Calculated properties

When TlCu2O2 (space group Imma) is calculated with r2SCAN meta-GGA, the 44 component of the elastic stiffness tensor in Voigt notation is 19.0 GPa, the 55 component of the elastic stiffness tensor in Voigt notation is 6.9 GPa and the 66 component of the elastic stiffness tensor in Voigt notation is 2.1 GPa.
We ran r2SCAN shifted to the HSE06 gap on La3YbCu2O8 (space group No. 99) and found that its long-wavelength index of refraction is 2.27, its electronic part of the relative permittivity (ε_el) is 5.17, its refractive index at 589 nm is 2.45, its double refraction at long wavelengths is 0.404, its birefringence at 589 nm is 0.587 and its lowest photon energy with direct absorption coefficient α_dir ≥ 1 μm⁻¹ is 3.04 eV.
We ran r2SCAN+rVV10 on Cs2K2SI2 (space group No. 139) and found that its n-type DOS effective mass is 0.39 m₀, its electron effective density of states (Nc) at 300 K is 6.2e+18 per cm³, its CB1–CB2 separation is 0.69 eV, its hole mass is 1.7 m₀, its density-of-states mass m_d* for holes is 4.8 m₀ and its valence-band effective DOS at 300 K is 2.6e+20 per cm³.
We ran r2SCAN+rVV10 on C8H10N4 (space group P21/c) and found that its mean atoms-in-molecules (AIM) basin volume for C is 9.2 Å³, its mean atoms-in-molecules (AIM) basin volume for H is 4.0 Å³ and its mean atoms-in-molecules (AIM) basin volume for N is 16.1 Å³.